First-principles data

We ran phonons alone in r2SCAN, at 300 K on Y6Se2S3 (space group C2/m) (spin-orbit: if heavy) and found that its phonon-limited electrical resistivity at 300 K is 51.98 micro-ohm cm and its electronic mean free path ℓ at T = 300 K from r²SCAN, with any spin–orbit coupling correction included is 5.6 nm.
When CaNiSi2 (space group Cmcm) (spin-orbit: if heavy) is calculated with phonons alone in r2SCAN, at 300 K, the phonon-limited electrical resistivity at 300 K is 18.93 micro-ohm cm and the electronic mean free path ℓ at T = 300 K from r²SCAN, with any spin–orbit coupling correction included is 7.4 nm.